Computed values

crystal; symmetry; system; method; remark; result
Ni₆BSi₂; P31m; -; HSEsol; -; DOS near E_F (about ±0.4 eV) 0.278 states/eV per atom
Y₆SiSe₃S₂; C2/m; -; PBEsol; -; DOS near E_F (about ±0.4 eV) 0.373 states/eV per atom
Sn3As2Se6; P-3; Ag substituting for Sn (6-fold site), 1 in 9; r2SCAN+SOC; doubtful: it includes the strain energy of another functional's geometry; substitution energy E_sub 0.32 eV
titanium hafnium tantalum selenide TiHf₂TaSe₈; P2/m; -; HSE06+D3(BJ); -; formation energy -1.28 eV atom⁻¹
USbAsO₆; Cm; atomically thin sheet, number of layers: 1; r2SCAN+D3(BJ); -; "average nearest-neighbour interatomic distance 1.845 angstrom; geometric thickness (center to center of the outermost atoms) 3.264 angstrom; unit-cell parameter a 4.028 angstrom; b lattice parameter 13.12 angstrom"
YPd3Au4; Immm; -; PBEsol; -; θ_D^el 220.9 K
yttrium platinum silicide YPtSi₂; P2₁/m; neutral silicon-site vacancy (4-fold site), periodic cell with 32 atoms; HSE06; -; DOS near E_F (about ±0.4 eV) 0.312 states/eV per atom
Ti3VO8; P2/m; Cl substituting for O (site 4 of 4), 1 in 32; r2SCAN; -; substitution energy E_sub 2.53 eV